Simulation summary

Crystal, Symmetry, Case, Method, Calculated smallest direct gap [eV]
Ge2STe, "Pmc2_1, No. 26", "2D sheet, 1-layer-thick film", rSCAN, 1.217
LaHS2, "P2_1/m, No. 11", -, HSEsol, 3.158